DFT results

Calculations on Zr2Al2C3 (C2/m) with DFT-LDA (remark: doubtful: it includes the strain energy of another functional's geometry) yield a heat of formation of -0.39 eV per atom.